Calculated properties

crystal  space group  case  method  remark  result
Ge  -  pair made of a substitutional N atom and a substitutional Ga atom (NGe–GaGe), at the measured lattice, charge 0, C3v symmetry, local vibrational mode: the 2nd highest of 2  r2SCAN  -  mode kinetic energy fraction on the defect N 0.91; squared amplitude of the normalized mass-weighted eigenvector on a Ge atom 2.10 Å from the defect N, largest of 3 such values 0.02; 2nd highest kinetic energy distribution (KED) fraction among the 3 germanium atoms 2.10 Å from the defect's nitrogen 0.02; mode KE fraction on one Ge at 2.10 Å from defect N (3rd highest of 3 values) 0.02; angle between ⟨111⟩ and the displacement of the defect N atom 1 deg
Ta(110) (clean surface)  -  surface Ta atom (bonded to H and 10 Ta, and to Si of the adsorbate; level with the adsorbate-free surface's top heavy atom) beside reacted SiH2Cl2 (split into SiH (on Ta), H (on Ta) and 2 × Cl (on Ta)), coverage 0.81 per nm²  PBEsol ΔSCF on r2SCAN+rVV10 geometries  its lab check passed, but had no case like this; other products may be lower  Ta 4f7/2 core-level binding energy (CLBE, Fermi-level reference, aligned to one measured peak) 21.78 eV; Ta 4f7/2 relative binding energy (substrate line set to zero) 0.22 eV
SiC  P6<sub>3</sub>mc, No. 186  6H polytype, in tension along [0001], other stresses relaxed  HSE06 on r2SCAN geometries  on a coarse k-mesh that may miss the band edges  band gap at the r2SCAN maximum stress 2.89 eV
protolysis reaction ReCl<sub>5</sub>(g) + CH<sub>3</sub>CH(CH<sub>3</sub>)OH(g) → Re(CH<sub>3</sub>CH(CH<sub>3</sub>)O)Cl<sub>4</sub>(g) + HCl(g)  -  -  transition-state theory with Eckart tunneling on r2SCAN-D4//ωB97X-D3(BJ)  the same calculation in ωB97M-V missed its lab check on rates; strong spin-orbit coupling is left out  log₁₀ of the rate coefficient in cm³ molecule⁻¹ s⁻¹ at 100 °C in the high-pressure limit -12.3; log₁₀ of the rate coefficient in cm³ molecule⁻¹ s⁻¹ at 200 °C in the high-pressure limit -12.9; log₁₀ of the rate coefficient in cm³ molecule⁻¹ s⁻¹ at 300 °C in the high-pressure limit -13.3; log₁₀ of the rate coefficient in cm³ molecule⁻¹ s⁻¹ at 400 °C in the high-pressure limit -13.5
gaseous SiHMe2  -  name: hydridodimethylsilicon  binary-encounter-Bethe (BEB) theory on G0W0 levels//ωB97X-D3(BJ)  not checked against measurements  σ<sub>ion</sub> (total, electron impact, 50 eV) 10.4 Å²; σ<sub>ion</sub> (total, electron impact, 70 eV) 10.6 Å²; σ<sub>ion</sub> (total, electron impact, 100 eV) 10.0 Å²; σ<sub>ion</sub> (total, electron impact, 200 eV) 7.59 Å²; σ<sub>ion</sub> (total, electron impact, 500 eV) 4.29 Å²; σ<sub>ion</sub> (total, electron impact, 1000 eV) 2.56 Å²
TiCpCl adsorbed on Si/Ti-terminated Ti5Si3(0001)  -  -  r2SCAN+rVV10//rev-vdW-DF2  the same calculation in rev-vdW-DF2 missed its lab check; run without spin, with rev-vdW-DF2's change with spin added; the program warned about an electronic state  formation energy w.r.t. Ti(s) + CH<sub>4</sub>(g) + HCl(g) + H<sub>2</sub>(g) 1.46 eV
Y-doped layered hexagonal AlN (8.33% of cation sites, layers held flat)  -  clamped to the wurtzite phase's (0001) plane at -2% biaxial strain, one quasi-random Al44Y4N48 cell  PBEsol  not checked against measurements  a 3.111 Å; c-axis lattice parameter 4.637 Å
Ta<sub>2</sub>Si  I4/mcm, No. 140  isolated [001] nanowire with a diameter of 0.98 nm, made, 24 atoms per repeat, as Ta16Si8, 300 K, current along the wire  PBEsol on rescaled r2SCAN geometries  not checked against measurements; partly reconstructed from the ideal cut; functionals differ widely on its moments; another spin state competes  conductance in the ballistic limit (Fermi energy shifted by -0.2 eV) 2.65 G₀; conductance in the ballistic limit (Fermi energy shifted by -0.1 eV) 1.77 G₀; conductance in the ballistic limit (Fermi energy shifted by +0.1 eV) 2.70 G₀; conductance in the ballistic limit (Fermi energy shifted by +0.2 eV) 2.54 G₀
the aqueous cleavage of the Si-C bond of SiF3-CH2Cl (a cluster model of a low-k film, as made or after a plasma) by F⁻  -  3 further explicit waters, etchant at 1 mol/L, associative path  ωB97M-V/SMD//B3LYP-D4  this method missed its lab check  overall free-energy barrier ΔG‡ (25 °C, largest climb from the reactants or any earlier minimum) 114.3 kJ mol⁻¹; per-bond log10 TST rate (rate in s⁻¹) for 1 M etchant at T = 25 °C -7.2; base-10 logarithm of the second-order rate constant per bond in L/(mol·s) from the Eyring equation at 25 °C and infinite dilution -2.4
gaseous NbF4(OiPr)  -  name: tetrafluoro(isopropoxo)niobium  ωB97M-V//ωB97X-D3(BJ)  the ion is at best metastable  change in cation energy upon geometry optimization from the neutral structure -1.60 eV
amorphous oxide of In and Ga in the atomic ratio 1:2  -  Ga atom (neighbours O at 1.84, 1.92, 1.96 and 2.21 Å; H at 1.58 Å; nearest metal Ga at 3.14 Å; 1.58 Å from the defect) at an O vacancy holding two H (charge 0; as two H on metals; the missing O was bonded to 2 In and 1 Ga; nearest metals Ga at 1.9 Å, Ga at 2.7 Å, In at 2.9 Å, Ga at 3.2 Å and In at 3.3 Å)  LAK on r2SCAN geometries  such values missed their lab check; a learned potential made the glass  ⁷¹Ga quadrupole coupling constant (C_Q) -25.6 MHz; electric-field-gradient (EFG) asymmetry η 0.36
Co_Si substitutional defect at the (101) twin boundary of MnP-type NiSi  -  1.98 solute atoms per nm²  PBEsol  a lower structure may exist  local magnetic moment on the Co solute 1.08 Bohr magnetons
baddeleyite (ZrO<sub>2</sub>)  -  native O interstitial (O<sub>i</sub>), net spin 1 μB at charge +1 and 0 μB at charge 0  r2SCAN  one charge is never the lowest (negative U); such energies were too low in their lab check  vertical optical emission energy, conduction band to defect, charge +1 before capture 2.23 eV
ordered Hf<sub>0.5</sub>Zr<sub>0.5</sub>O<sub>2</sub>  Pc, No. 7  oxygen divacancy (VO–VO), on the O site with 2 Hf + 1 Zr neighbours at a mean 2.11 Å and the O site with 2 Hf + 2 Zr neighbours at a mean 2.19 Å, net spin 0 μB at charge +2 and 1 μB at charge +1  r2SCAN  -  mass-weighted displacement ΔQ between charge states +2 and +1 3.84 amu^½ Å; largest single-atom relaxation between charge states +2 and +1 0.40 Å
layered hexagonal (held flat) AlN with Be on 12.5% of the cation sites and Hf on 12.5% of the cation sites  -  stress-free, one quasi-random Al36Be6Hf6N48 cell  PBEsol  not checked against measurements  a 3.316 Å; c-axis lattice parameter 4.259 Å
gaseous Si(O)Me2  -  name: dimethyloxosilicon  binary-encounter-Bethe (BEB) theory on G0W0 levels//ωB97X-D3(BJ)  not checked against measurements  electron impact energy at maximum σ<sub>ion</sub> 75 eV
gas-phase protolysis Ni(EtCp)2 + HI → Ni(EtCp)I + EtCpH  -  EtCpH: 1-ethylcyclopentadiene  r2SCAN-D4//ωB97X-D3(BJ)  the same calculation in ωB97M-V missed its lab check on transition metals' reaction enthalpies  reaction enthalpy ΔH<sub>r</sub> (298 K) -12.3 kJ mol⁻¹
Si2N2O  Cmc21  sinoite structure, axes c < b < a, in shear on (001) along [010], other stresses relaxed  PBEsol  -  shear stress based on instantaneous area at a shear strain γ of 1.4% 1.85 GPa; shear stress based on instantaneous area at a shear strain γ of 3.5% 4.59 GPa; shear stress based on instantaneous area at a shear strain γ of 7% 8.98 GPa; shear stress based on instantaneous area at a shear strain γ of 10.5% 13.0 GPa; shear stress based on instantaneous area at a shear strain γ of 14% 16.6 GPa; shear stress based on instantaneous area at a shear strain γ of 17.5% 19.4 GPa
AlCl3* → AlCl2* + Cl* on D0₂₃-ZrAl3(110), Al-terminated  -  -  r2SCAN+rVV10//rev-vdW-DF2  this method puts whole depositions too far uphill  ΔE<sub>rxn</sub> (species adsorbed separately) 0.03 eV
rutile SnO<sub>2</sub>  -  Bi at the Sn position (BiSn), charge 0, spin 1/2, about D2h symmetry, nucleus: Sn with 6 O at 2.04 to 2.07 Å, 3.76 Å from the atom with the most spin, mean of 4 alike  HSE06  -  N↑ − N↓ in the atom's Voronoi cell 0.003 electrons; s-orbital spin population in the atom's PAW sphere 0.002 electrons; d-orbital spin population in the atom's PAW sphere 0.001 electrons; atomic f spin population ρ<sub>f</sub> (PAW sphere) 0.001 electrons
polar o-HfO<sub>2</sub> with 12.5% of the cations replaced by Y, placed by filling adjacent cation planes normal to its b axis in turn, and 3.12% of the O sites vacant for compensation  -  stress-free, Hf28Y4O62 cell  r2SCAN  -  a 5.249 Å; b-axis lattice constant 5.080 Å; c-axis lattice parameter 5.105 Å
amorphous InGaZnO_x (In/Ga/Zn molar ratio 3/2/1)  -  O atom (neighbours Ga at 1.91 Å (which has 5 O), In at 2.19 Å (6 O), In at 2.20 Å (5 O), In at 2.23 Å (5 O); 2.5 Å from the defect) at interstitial H (charge -1; as H on metal; nearest metals In at 1.8 Å, In at 2.2 Å, Zn at 2.8 Å, In at 3.2 Å and Ga at 3.4 Å)  r2SCAN  not checked against measurements; a learned potential made the glass; usually not the lowest form at this charge; without the cell's charged background, about 0.2 eV higher per unit of positive charge; with the core hole its sign may differ  initial-state contribution to the O 1s binding energy shift from the average over O atoms in the defect-free film -0.50 eV; O 1s BE shift (initial state only, same atom, defective minus pristine) -0.55 eV
hydroxylated α-cristobalite SiO<sub>2</sub>(101) (single silanols, 4.9 OH/nm²)  -  reaction O-SnMe3* + H2O → O-SnMe2(OH)* + CH4 (co-reactant's ligand exchange; following O-H* + SnMe4 → O-SnMe3* + CH4; the grafted Sn is bonded to one O of the surface), 1.63 nm² cell  transition-state theory on HSE06-D3(BJ)//r2SCAN+rVV10 with a ωB97M-V cluster correction  r2SCAN+rVV10 missed its lab check on barriers  log10(r/s⁻¹) per free site from the gas at 1 Torr and 100 °C -11.0; log10(r/s⁻¹) per free site from the gas at 1 Torr and 200 °C -8.2; log10(r/s⁻¹) per free site from the gas at 1 Torr and 300 °C -6.4; log10(r/s⁻¹) per free site from the gas at 1 Torr and 400 °C -5.1; common logarithm of the rate coefficient in s⁻¹ for reaction from the adsorbed state at T = 100 °C -8.5; common logarithm of the rate coefficient in s⁻¹ for reaction from the adsorbed state at T = 200 °C -3.9
TS2 structure on the Ga–N cleavage pathway of GaCl<sub>2</sub>(H<sub>2</sub>O)-NHGa(OH)<sub>2</sub>(H<sub>2</sub>O) (a molecular model of GaN) reacting with HCl in water  -  3 further explicit waters, etchant at 1 mol/L, its parts already together, a path on which the metal first binds the new group; at this point: Ga-N breaks  B3LYP-D4/C-PCM  -  internuclear distance of the scissile Ga–N bond to the leaving group 3.190 Å; abs(ν<sub>imag</sub>) 67 cm^-1